Simulation summary

arsenic vacancy with O added, close to the interface between Al2O3 and As-terminated In0.5Ga0.5As(001), 1.1 Å beneath the top (001) surface of In0.5Ga0.5As, As-terminated, in contact with Al2O3, interface 1 / TASK (remark: one site in one model; shallow levels aren't counted; includes a wider rearrangement of the stack) / preferred charge state in the p-type limit (Fermi level at the In0.5Ga0.5As VBM): 1 e / stable charge state for the Fermi level at the In0.5Ga0.5As conduction band minimum: -1 e